First-principles data

DFT (PBE) run on In2GaSbAs2 (space group P3m1), Hg substituting for Ga (next to 3 As and 1 Sb), 1 in 6 finished: computed energy gap between occupied and unoccupied states = 0.000 eV
r2SCAN+rVV10 run on CdHg3Te4 (space group P-43m) finished: computed energy gap between occupied and unoccupied states = 0.000 eV
r2SCAN+D3(BJ) run on Hg8S3Se3Te2 (space group P3m1), neutral Hg-site vacancy (VHg) (site 8 of 8), cell size N_atoms = 48 finished: computed energy gap between occupied and unoccupied states = 0.000 eV
r2SCAN+D3(BJ) run on tetradymite-type Sb2SeTe2 (space group R-3m), neutral Se-site vacancy (VSe), cell size N_atoms = 35 finished: computed energy gap between occupied and unoccupied states = 0.000 eV